Crystal	System	Functional	Remark	Leading-edge position of the O K-edge XAS at σ_abs = 0.25 Mb [eV]	Spectral centroid Ec of the oxygen K-edge absorption in the range 528 to 548 eV [eV]	E_peak (O K-edge XAS, peak 1 of 2) [eV]	O K-edge XAS peak position (peak 2 of 2) [eV]
non-crystalline InGaZnO4	O atom (neighbours Ga at 1.87 Å (which has 4 O), Zn at 1.93 Å (4 O), In at 2.08 Å (5 O); 2.76 Å from the defect) at an O vacancy (charge +2; the missing O was bonded to 2 In and 1 Zn; nearest metals Zn at 2.0 Å, In at 2.1 Å, In at 2.3 Å, Zn at 2.7 Å and Zn at 3.1 Å), spectral broadening 1 eV, measured ZnO peak used as the energy calibration standard	r2SCAN with half a core hole	such values missed their lab check; a learned potential made the glass	531.93	538.74	536.9	545.4